Calculations on cubic Al1 Co1 Ir1 Zr1 (space group F-43m) with DFT (r2SCAN) yield an average DOS within approximately ±0.2 eV of the Fermi level of 0.261 states/eV per atom, a Fermi velocity averaged over the Fermi surface of 4.858 10⁵ m/s, a spin polarization near the Fermi level of 99.90 % and a maximum site-projected spin moment of 1.317 Bohr magnetons. With LDA (VWN), we obtain for orthorhombic Al2 Ir1 Pt1 (space group Cmme) (on the lattice of IrCuAl2) an average DOS within approximately ±0.2 eV of the Fermi level of 0.428 states/eV per atom.